With rev-vdW-DF2//r²SCAN+rVV10, we obtain for HBr adsorbed on GaN(10-10), with one NH2 on each top Ga and one H on each top N (coverage 1.01 per nm², intact) (remark: not checked against measurements; at best metastable, as a reacted form is lower in r2SCAN+rVV10) an adsorption energy, defined as E(adsorbate/surface) − E(surface) − E(free adsorbate) of -0.23 eV.
With rev-vdW-DF2//r²SCAN+rVV10, we obtain for the etch step (*Ge)Ge(OH)3 + H2O(g) → *GeH + Ge(OH)4(g) (H2O breaking the last Ge-Ge back bond; once the site has reacted with 2 H2O) on Ge(111):H (1 H per top Ge) (cell area 1.25 nm²) (remark: r2SCAN+rVV10 missed its lab check on barriers; may include the relief of strain in an etched pit) a reverse barrier from the adsorbed products of 1.32 eV.
Calculations on an In atom (neighbours O at 2.10, 2.16, 2.16, 2.21, 2.22 and 2.35 Å; nearest metal In at 2.95 Å; 2.31 Å from the defect) at an O vacancy (charge +2; the missing O was bonded to 4 In; nearest metals In at 2.3 Å, In at 2.7 Å, In at 2.7 Å, In at 2.9 Å and In at 3.5 Å) in a-In-Zn-O (cation ratio In:Zn = 5:1) with HSE06 on r²SCAN geometries (remark: such values missed their lab check, which had only other elements; a learned potential made the glass; includes a lasting rearrangement of the glass) yield a C_Q(¹¹⁵In) of 223 MHz and an electric-field-gradient (EFG) asymmetry η of 0.69.
With PBEsol ΔSCF on r²SCAN+rVV10 geometries, we obtain for an F atom (bonded to C, and to Ti of the surface; one of 2 alike) of intact adsorbed CH2F2 on bare TiN (100) substrate (adsorbate coverage of 0.86 per nm²) (remark: its lab check passed, but had no case like this; the hole is probably overscreened in this small cell) a F 1s BE (vs. EF, one-point calibration to experiment) of 688.76 eV.
Calculations on a self-supporting film (orientation (110), thickness 0.65 nm) of tetragonal Al3Ru2 (I4/mmm) (conduction along [1-10] at 300 K, 3 atomic planes thick) with PBEsol + non-self-consistent spin-orbit coupling on rescaled r²SCAN geometries (remark: not checked against measurements) yield a Sharvin conductance per unit width with EF shifted by -0.2 eV of 5.11 G₀/nm, a Sharvin conductance per unit width with EF shifted by -0.1 eV of 5.66 G₀/nm, a Sharvin conductance per unit width with EF shifted by +0.1 eV of 4.45 G₀/nm and a Sharvin conductance per unit width with EF shifted by +0.2 eV of 4.56 G₀/nm.
With B3LYP-D4/C-PCM, we obtain for the Ge-Ge bond oxidation of GeH(GeH3)2-GeH3 (germanium cluster model) by H2O2 with HCl in aqueous solution (3 extra explicit H2O, preassociated etchant at 1 mol/L, concerted oxidation) (remark: this method missed its lab check; ωB97M-V's barriers for Ge and SiGe are far above those from measured etch rates) a ΔG at 25 °C from the lower to the upper of the two points defining the ωB97M-V barrier of 122.8 kJ/mol.
With r²SCAN+rVV10, we obtain for a 2-atom Ru cluster on monolayer MoTe2 (lowest heaped or upright form) a smallest Ru-Ru separation within the cluster of 2.25 Å, a minimum distance to surface Te atoms of 2.47 Å, an overall charge state of the cluster from Bader charge analysis of -0.05 e, a Hirshfeld net spin population N↑ − N↓ of the cluster of 3.5 μ_B and a cluster/support interaction energy with the isolated cluster kept at its adsorbed geometry (positive for attraction) of 2.46 eV.
Calculations on Co substituting for Al at the coincidence interface of Al-terminated θ-CuAl2(001) with two sheets of graphene (1 solute per 1.08 nm², 3:20 surface-cell coincidence, twist 15°, graphene strain 3.5% and -0.4%) with rev-vdW-DF2 (remark: the same calculation in r2SCAN missed its lab check; an idealized interface, with no sites tried inside the graphene) yield a Rice-Wang change in cleavage work per impurity atom (negative when embrittling), impurity left on the CuAl2 side of the cleaved interface of -0.08 eV.
Calculations on substitutional Ni (Ni_C) in cubic C (carbon) (Fd-3m) (1E20 defects/cc, defect charge +2, free-carrier scattering off) with HSE06 (partly with r²SCAN force constants) + T-matrix and Boltzmann transport (remark: the same calculation in r2SCAN missed its lab check on dopants that give free carriers; from a small supercell, whose images affect the defect strongly) yield a lattice thermal conductivity at 300 K with defect scattering from the mass difference only of 731 W/(m K) and a lattice thermal conductivity κL at 300 K including only the force-constant perturbation of the defect of 915 W/(m K).
Calculations on an In atom (with a share of the trapped electrons; neighbours O at 2.09, 2.14 and 2.22 Å; nearest metal In at 2.83 Å; 1.82 Å from the defect) at an O vacancy holding one H (charge -1; as H on metal; the missing O was bonded to 2 In and 2 Ga; nearest metals In at 1.8 Å, Ga at 2.0 Å, In at 2.1 Å, Ga at 2.5 Å and Ga at 3.7 Å) in a-In-Ga-O (cation ratio In:Ga = 1:2) with r²SCAN ΔSCF (remark: not checked against measurements; a learned potential made the glass; metals trap two of the electrons, and in HSE06 such forms are almost never as stable as charge +1; without the cell's charged background, about 0.2 eV higher per unit of positive charge) yield an In 3d binding energy relative to the average for indium in the defect-free film of -0.64 eV.
Calculations on Ag on Mg's site in MgZn3Se4 (P-43m) (an ordered alloy, with the pure elements as reservoirs) with rev-vdW-DF2 with HSE06 band edges (remark: not checked against measurements) yield a defect formation energy E^f for a mid-gap Fermi level of 2.90 eV and a most stable charge state with the Fermi level at midgap of -1 e.
Calculations on TiO2 in the rutile structure with Dy on 1 of the Ti sites and H on 1 of the interstitial sites in 16 formula units (minimum-energy configuration among those examined, no residual stress, sp. gr. P1, rutile parent-cell axes (a ≤ b)) with PBEsol on r²SCAN+rVV10 geometries (remark: not checked against measurements; the rutile cell can't hold a distortion that may lower it) yield a mean O Born charge Z* parallel to a of -2.96 e, a mean Born charge of oxygen in the b direction of -2.99 e, an average dynamical effective charge of oxygen in the c direction of -3.58 e, a mean H Born charge Z* parallel to a of 0.80 e, a mean Born charge of hydrogen in the b direction of 0.54 e and an average dynamical effective charge of hydrogen in the c direction of 0.43 e.